{"formula": "InGaS3", "sg": "R-3", "xc": "DFT (PBE)", "formation energy [eV/atom]": -0.51}
{"formula": "AlGe2TaO6", "sg": "P4/mmm", "xc": "DFT (PBEsol)", "formation energy [eV/atom]": -2.06}
{"formula": "CdCu5", "sg": "P6/mmm", "xc": "r2SCAN meta-GGA", "formation energy [eV/atom]": 0.08}
{"formula": "Ti2NbMoC4", "sg": "P2/m", "xc": "LAK", "remark": "doubtful: it includes the strain energy of another functional's geometry", "formation energy [eV/atom]": -0.65}